Computed values

Compound; System; Theory; Remark; Result
SiHN(CH3)2(ads) on the mixed Ni–Si termination of NiSi(010) (unit cell edges b < a < c); -; r2SCAN+rVV10//rev-vdW-DF2; the same calculation in rev-vdW-DF2 missed its lab check; energy of formation from CH4(g), NH3(g), SiH4(g) and H2(g) -0.34 eV
CHC(O)CHCO(a) → OCCHCO(a) + CH(a) on the cobalt (0001) surface; -; RPBE//rev-vdW-DF2; -; reaction barrier measured from the adsorbed reactant 0.26 eV
4H-SiC; La replacing C, site 2b, first coordination shell 4 × Si, average site–Si distance 1.88 Å; r2SCAN with HSE06 band edges; this method missed its lab check on levels; "ZPL energy for hole capture by the -1 charge state 2.34 eV; reorganization energy for hole capture by the q = -1 defect 0.21 eV; average phonon energy for hole capture in charge state -1 81 meV; lower bound on the Huang–Rhys factor S for hole capture in charge state -1 2.6; classical barrier for nonradiative hole capture in charge state -1 5.33 eV; photoluminescence linewidth at 300 K for recombination of a valence-band hole with the defect in charge state -1 0.32 eV"
P4mm BaTiO3(001) ferroelectric capacitor with RuO2-terminated SrRuO3(001) top and bottom electrodes in short circuit; 25 cation planes thick, ending in BaO, cubic perovskite SrRuO3 strained to fit the film, abrupt single-domain model, planes counted from the interface that the polarization points away from; r2SCAN+rVV10; not checked against measurements; "out-of-plane polar shift between the cation and anion sublattices at cation layer 19 0.09 Å; out-of-plane polar shift between the cation and anion sublattices at cation layer 20 0.11 Å; out-of-plane polar shift between the cation and anion sublattices at cation layer 21 0.09 Å; out-of-plane polar shift between the cation and anion sublattices at cation layer 22 0.11 Å; out-of-plane polar shift between the cation and anion sublattices at cation layer 23 0.09 Å; out-of-plane polar shift between the cation and anion sublattices at cation layer 24 0.09 Å"
amorphous Ta2O5 with 4.7 OH/nm²; "bis(ethylcyclopentadienyl)ruthenium adsorbed on a full inhibitor layer of trimethoxy(propyl)silane (bound by Si(nPr)(OMe)3 + H* → SiC5H13O2* + CH4O; 1.6 per nm²), less one molecule per cell,, supercell area of 1.27 nm²"; transition-state theory on ωB97M-V//r2SCAN+rVV10; "not checked against measurements; one patch of a glass that a learned potential made; the slab has a lower form; with estimated vibrations"; "molecular desorption activation energy from the local Arrhenius slope at 250 °C 1.09 eV; base-10 logarithm of the rate constant for desorption of the intact molecule in s⁻¹ at 150 °C 5.2; base-10 logarithm of the rate constant for desorption of the intact molecule in s⁻¹ at 250 °C 7.7; base-10 logarithm of the rate constant for desorption of the intact molecule in s⁻¹ at 350 °C 9.4"
diamond cubic Si; pair made of a substitutional B atom and a Si vacancy, in the lowest-energy configuration along its migration path; DFT (r2SCAN); "a rival form or path lies close; this method missed its lab check"; "P_min (q = 0), lowest principal value of the elastic dipole tensor Pij (P > 0 for expansion) -23.9 eV; intermediate eigenvalue of the elastic dipole tensor in charge state 0 (positive for lattice expansion) -9.8 eV; largest principal value of the elastic dipole tensor in charge state 0 (positive for lattice expansion) -5.1 eV"
Ca-Ti co-doped wurtzite GaN with 8.33% Ca and 8.33% Ti on the cation sites; (0001) film, +2% biaxial strain, one Ga40Ca4Ti4N48 SQS; DFT (LDA); not checked against measurements; electromechanical coupling factor kt² 6.5 %
surface-hydroxylated bixbyite In2O3(111) (3.4 × 10¹⁴ bridging OH/cm²) after HCl uptake of 0.6 × 10¹⁴ cm⁻²; cell area 1.78 nm²; r2SCAN+rVV10; a rebuilt layer, which a real surface needn't reach; "mean Bader charge before modification of surface O bonded to 1 H of the added atoms -1.25 e; Q_Bader (mean, after modification) of surface O bonded to 1 added H -1.23 e"
BCl3 on clean α-Al2O3(0001); coverage 0.73 × 10¹⁴ cm⁻², molecular state; r2SCAN+rVV10; "at best metastable, as a reacted form is lower in r2SCAN+rVV10; a bond of the surface opens"; "surface deformation energy 2.54 eV; E_def(adsorbate) 2.83 eV; adsorbate-slab interaction energy, excluding deformation energies -7.45 eV; dispersion component of the adsorption energy from the nonlocal correlation functional -0.37 eV; change in zero-point vibrational energy on adsorption 0.03 eV; maximum adsorbate vibrational wavenumber (harmonic approximation) 1090 cm^-1"
a free-standing (110) film of 3 cation layers cut from monoclinic (P21/c) Hf0.5Zr0.5O2; Hf and Zr in alternate planes, bare; r2SCAN+rVV10; "not checked against measurements; it may have no barrier to the lower form; only metastable"; "surface energy σ (mean of both faces) 2.1 J/m2; ΔE vs. bulk monoclinic (P21/c) 1689.7 meV per cation; energy relative to the most stable structure found for this film 76 meV per cation; magnitude of the vacuum potential step across the slab 0.04 eV"
the reaction CCHCHCHC* → CCHCCHC* + H* on Ni(111); -; r2SCAN+rVV10//rev-vdW-DF2; the same calculation in rev-vdW-DF2 missed its lab check; reaction barrier measured from the adsorbed reactant 1.12 eV
CH2NH2(ads) → CHNH2(ads) + H(ads) on NiAl(110) with mixed Al/Ni termination; -; optB88-vdW//rev-vdW-DF2; the same calculation in rev-vdW-DF2 missed its lab check; reaction barrier measured from the adsorbed reactant 0.72 eV
gas-phase dissociation GaEtCl2⁺ → GaCl2⁺ + C2H5; -; ωB97M-V//ωB97X-D3(BJ); not checked against measurements; 0 K dissociation energy 1.46 eV
gas-phase reaction Ga(vinyl)3 → Ga(vinyl)2 + vinyl; -; PBE0-D3(BJ); not checked against measurements; "bond dissociation enthalpy, ΔH_298 345.5 kJ mol⁻¹; ΔS(298 K, 1 bar) for the reaction 182 J/(mol K)"
bare Ir(111); reaction MoO2Cl2 → MoO2Cl* + Cl* (dissociative adsorption), 1.02 nm² cell; r2SCAN+rVV10; not checked against measurements; "reaction energy ΔE, separated reactants → product -2.65 eV; reaction energy ΔE, separated reactants → product, at the most favorable site found -2.70 eV"
amorphous phase of In-Ga-Zn-O with 1:1:2 cation stoichiometry; "In atom (neighbours O at 2.09, 2.16, 2.19, 2.25, 2.27 and 2.29 Å; nearest metal Zn at 3.01 Å; 4.41 Å from the defect) at an O vacancy (charge +1; the missing O was bonded to 1 Ga and 3 Zn; nearest metals Ga at 1.8 Å, Zn at 2.1 Å, Zn at 2.2 Å, Zn at 2.2 Å and In at 2.9 Å)"; DFT (r2SCAN); "a learned potential made the glass; it may ionize in a larger cell; this form is never the stable one in HSE06"; "Ns↑ − Ns↓ in the atom's PAW sphere 0.003 electrons; l = 1 projected spin population in the atom's PAW augmentation sphere 0.001 electrons; atomic d spin population ρd within the PAW radius 0.000 electrons"